DFT results

Calculations on Ba2HfOS3 (space group Immm) with r2SCAN meta-GGA yield a heat of formation of -2.62 eV atom⁻¹.
With r2SCAN meta-GGA, we obtain for Cu2ZnSiSSe3 (space group Cc) a heat of formation of -0.53 eV atom⁻¹.
With DFT (PBEsol), we obtain for Rb3TaSe3Te (space group Cmc21) a heat of formation of -0.99 eV atom⁻¹.
With r2SCAN meta-GGA, we obtain for Au5Al2 (space group C2/c) a heat of formation of -0.26 eV atom⁻¹.
Calculations on Al5P2AsSb2 (space group I-4m2) with DFT (PBEsol) yield a heat of formation of -0.31 eV atom⁻¹.
Calculations on Rb2CuNiF6 (space group Fm-3m) with DFT (PBEsol) (remark: doubtful) yield a heat of formation of -2.12 eV atom⁻¹.
Calculations on Hf2Ti6SiGe3 (space group C2) with PET-OMat-S (machine-learned potential) yield a heat of formation of -0.59 eV atom⁻¹.
Calculations on Zn2Hg2SeTe3 (space group Cm) with DFT (PBEsol) (remark: doubtful: it relaxed to a cell whose proportions differ from the given one's by over 8%) yield a heat of formation of -0.29 eV atom⁻¹.
Calculations on TaW2CN2 (space group P3m1) with DFT (PBEsol) yield a heat of formation of -0.58 eV atom⁻¹.
Calculations on CsCa2BiO5 (space group Immm) with DFT (PBEsol) yield a heat of formation of -1.98 eV atom⁻¹.
Calculations on Mg3PdGa2Al3 (space group P-62m) with PET-MAD-S 1.6 (machine-learned potential) yield a heat of formation of -0.34 eV atom⁻¹.
With MS-B86bl, we obtain for CrCo3 (space group Pmmn) (remark: doubtful: it includes the strain energy of another functional's geometry) a heat of formation of 0.08 eV atom⁻¹.
Calculations on Rb2LiCrH6 (space group P-3m1) with DFT-LDA (remark: doubtful: it includes the strain energy of another functional's geometry) yield a heat of formation of -0.37 eV atom⁻¹.
Calculations on Sr7In3O2 (space group Cmmm) with MACE-MPA-0 (machine-learned potential) yield a heat of formation of -1.18 eV atom⁻¹.
With r²SCAN+rVV10, we obtain for Pb3Mg2S5 (space group I4/mmm) (remark: doubtful: it includes the strain energy of another functional's geometry) a heat of formation of -1.03 eV atom⁻¹.
Calculations on Ba2IrPtO6 (space group Fm-3m) with r2SCAN meta-GGA yield a heat of formation of -1.62 eV atom⁻¹.
Calculations on InBPAs (space group R3m) with PET-OMAD-S (machine-learned potential) yield a heat of formation of 0.03 eV atom⁻¹.
With DFT (PBEsol), we obtain for ZrTaCSn (space group P3m1) (P3m1-ordered, unlike-pair fraction 17%) a heat of formation of -0.66 eV atom⁻¹.
Calculations on In4BNP4 (space group R3m) with DFT (PBEsol) yield a heat of formation of 0.09 eV atom⁻¹.
With DFT (PBEsol), we obtain for CoMn2NbO6 (space group P1) a heat of formation of -1.74 eV atom⁻¹.
With r²SCAN+D3(BJ)-ATM+SOC, we obtain for La3Pd4Ag4 (space group Immm) (remark: doubtful: it includes the strain energy of another functional's geometry) a heat of formation of -0.52 eV atom⁻¹.
With HSE06 hybrid DFT, we obtain for SrPt2P2 (space group I4/mmm) a heat of formation of -0.83 eV atom⁻¹.
Calculations on La3CrReO9 (space group P-1) with PBE+U yield a heat of formation of -3.08 eV atom⁻¹.
With r2SCAN meta-GGA, we obtain for Zn3InBiSe6 (space group R3) a heat of formation of -0.64 eV atom⁻¹.